Computed values

Formula  System  Functional  Remark  Result
atomic Cl adsorbed on AlN(10-10), with one F on each top Al and one H on each top N  coverage 1.08 per nm²  HSE06-D3//r2SCAN+rVV10  not checked against measurements  adsorption energy (negative if bound) -0.32 eV; binding energy relative to ½ Cl2 (negative = more stable than ½ Cl2) 0.99 eV
α-AlF3(01-12) at its fivefold-coordinated site  ligand transfer F* + SiCl2(CH3)2 → Cl* + SiFCl(CH3)2, which hands Cl to a top Al atom (originally bonded to 5 F), 1.92 nm² cell  r2SCAN+rVV10  the ligand ends on another atom  Cl-Al distance in the product between the atoms that were meant to bond 3.81 Å